Simulation summary

r2SCAN+SOC run on NbWS4, Ta substituting for Nb in a sheet, 1 in 6 (remark: doubtful: it includes the strain energy of another functional's geometry) finished: substitution energy = 0.0 eV
PET-OMat-S (machine-learned potential) run on GST-225 (Cm), Ge-site Al (AlGe) (site 2 of 2), 1 in every 8 substituted finished: substitution energy = -0.3 eV
PW91 run on In5AlN6 (Cm), In-site Sn (SnIn) (site 4 of 5), 1 in every 15 substituted (remark: doubtful: it includes the strain energy of another functional's geometry) finished: substitution energy = 0.5 eV
DFT (PBE) run on MgGaAlO4 (Imma), Mg-site Bi (BiMg), 1 in every 4 substituted finished: substitution energy = 7.2 eV